BaSeS in Cc, No. 9, (010) surface, 4.9 Å thick film / PET-OMat-S (machine-learned potential) / surface energy: 0.34 J/m²